DD-r2SCAN predicts that interstitial Cd (Cdᵢ) in elemental silicon (lowest-energy structure taken separately for each charge) has a principal value of the isotropic elastic dipole tensor, P, for q = +2 and E_F = E_VBM (positive = expansive) of 11.9 eV. r²SCAN predicts that Ni-site Ti (Ti_{Ni}) in β-nickel monoaluminide (remark: not checked against measurements) has a principal value of the isotropic elastic dipole tensor, P (positive = expansive) of 10.6 eV. r²SCAN gives a Si interstitial (Siᵢ) in zinc blende Si₀.₅Ge₀.₅ (F4̄3m, No. 216) (ordered alloy, lowest-energy configuration for each charge state) (remark: not checked against measurements) a principal value of the isotropic elastic dipole tensor, P, for q = +2 and E_F = E_VBM (positive = expansive) of 8.7 eV.